We ran ωB97M-V//ωB97X-D3(BJ) on the gas-phase dissociation ZnMeCl⁻ → ZnMe⁻ + Cl (remark: not checked against measurements) and found that its energy of dissociation at 0 K is 4.04 eV.

When the gas-phase dissociation AlMe(tBu)⁺ → AlMe + tBu⁺ is calculated with ωB97M-V//ωB97X-D3(BJ) (remark: not checked against measurements), the energy of dissociation at 0 K is 1.95 eV.

When the gas-phase dissociation SiCl3(SH)⁺ → SiCl3 + SH⁺ is calculated with ωB97M-V//ωB97X-D3(BJ) (remark: not checked against measurements), the energy of dissociation at 0 K is 4.25 eV.

When the gas-phase dissociation 2-C4F8⁺ → CF3CFCF + CF3⁺ (parent molecule: (E)-octafluoro-2-butene) is calculated with ωB97M-V//ωB97X-D3(BJ) (remark: not checked against measurements), the energy of dissociation at 0 K is 2.72 eV.

When the AlH₂⁺ + H dissociation pathway of isolated AlH₃⁺ is calculated with ωB97M-V//ωB97X-D3(BJ) (remark: not checked against measurements), the energy of dissociation at 0 K is 0.23 eV.

We ran ωB97M-V//ωB97X-D3(BJ) on the gas-phase dissociation (SiMeCl2)2⁻ → CH3SiClSiCl2CH3⁻ + Cl (parent molecule: 1,1,2,2-tetrachloro-1,2-dimethyldisilane) (remark: not checked against measurements) and found that its energy of dissociation at 0 K is 2.93 eV.

When the gas-phase dissociation Nb(NtBu)F3⁺ → NbF3⁺ + NtBu is calculated with ωB97M-V//ωB97X-D3(BJ) (remark: not checked against measurements), the energy of dissociation at 0 K is 4.45 eV.

We ran ωB97M-V//ωB97X-D3(BJ) on the gas-phase dissociation TeOCl2⁻ → TeOCl + Cl⁻ (remark: not checked against measurements) and found that its energy of dissociation at 0 K is 1.76 eV.

We ran ωB97M-V//ωB97X-D3(BJ) on bond cleavage in isolated P(SiH₃)₂⁻ giving P(SiH₃) + SiH₃⁻ (remark: not checked against measurements) and found that its energy of dissociation at 0 K is 3.85 eV.

We ran ωB97M-V//ωB97X-D3(BJ) on the gas-phase dissociation InF3(NHMe2)⁺ (in loosely held pieces) → InF3⁺ + HNMe2 (remark: not checked against measurements) and found that its energy of dissociation at 0 K is 5.37 eV.

When the gas-phase dissociation IrF(CO)3⁺ → IrF(CO)2⁺ + CO is calculated with ωB97M-V//ωB97X-D3(BJ) (remark: not checked against measurements), the energy of dissociation at 0 K is 1.90 eV.

We ran ωB97M-V//ωB97X-D3(BJ) on the Co(CO)(NO)⁻ + PH₃ dissociation channel of gas-phase Co(CO)(NO)(PH₃)⁻ (remark: not checked against measurements; spin-contaminated) and found that its energy of dissociation at 0 K is 0.51 eV.

We ran ωB97M-V//ωB97X-D3(BJ) on the Ir(PF₃)₃⁻ + PF₃ dissociation channel of gas-phase Ir(PF₃)₄⁻ (remark: not checked against measurements) and found that its energy of dissociation at 0 K is 2.50 eV.

We ran ωB97M-V//ωB97X-D3(BJ) on the gas-phase dissociation Ta(NtBu)⁺ → Ta⁺ + NtBu (remark: not checked against measurements; a ground state's spin is unsure; spin-contaminated; an atom's spin-orbit lowering may be too small) and found that its energy of dissociation at 0 K is 6.34 eV.

When the gas-phase dissociation Ge(CH2tBu)Cl3⁻ → Ge(CH2tBu)Cl2 + Cl⁻ is calculated with ωB97M-V//ωB97X-D3(BJ) (remark: not checked against measurements), the energy of dissociation at 0 K is 1.64 eV.

We ran ωB97M-V//ωB97X-D3(BJ) on the gas-phase dissociation ZnMeI⁺ → ZnMe⁺ + I (remark: not checked against measurements) and found that its energy of dissociation at 0 K is 1.41 eV.